Within r2SCAN, a pair made of a Mg atom occupying a Hf lattice site and a Ta atom occupying a Hf lattice site (MgHf–TaHf) in o-HfO2 (No. 29) (in its lowest form at each charge) (remark: not checked against measurements) is found to have a trace of the relaxation volume tensor for q = -1, EF at the VBM of -1.7 Å³, a defect relaxation volume in charge state -1 at EF = E_CBM of -3.5 Å³, a slope of defect formation energy vs. (001) biaxial tensile strain, charge state -1, Fermi level at VBM of 53 meV/% and a ∂E_form/∂ε for [100] uniaxial loading with free lateral relaxation, tensile strain positive, charge -1, Fermi energy at the VBM of 29 meV/%.